C on Si's site near the interface of SiO2 on 4H-SiC(1-100) (0.3 Å into the amorphous SiO2 from interface 1, at a site bonded to 1 C + 3 O) was studied in TASK (remark: one site in one model; includes a wider rearrangement of the stack; involves a charge that breaks a bond of the interface's own; the same calculation in HSE06 missed its lab check), where its defect level (0/-2) above E_V of 4H-SiC equals 2.64 eV.